| Compound | Space group | System | measured | Theory | Remark | Result |
|---|---|---|---|---|---|---|
| orthorhombic PdAuSn₈ | C222 | - | - | MACE-MPA-0 (machine-learned potential) | - | bulk modulus 52 GPa |
| Co3Au3Sn2 | P-6m2 | - | - | PBE | - | density of states within about 0.2 eV of the Fermi level 1.080 states/eV per atom; spin polarisation near the Fermi level -59.23 %; largest spin moment on one atom 1.155 μB |
| rhombohedral GaAl₃O₆ | R3 | - | - | PBEsol | without LO-TO splitting | top optical phonon 718 cm⁻¹ |
| hexagonal lanthanum oxide | P-3m1 | -4.5% equibiaxial strain in (11-20), other strain components zero | La2O3 (C-form, Ia-3): optical gap = 5.6 eV (film, onset of strong absorption, UV absorption edge) | PBE | - | theoretical smallest direct gap 3.933 eV |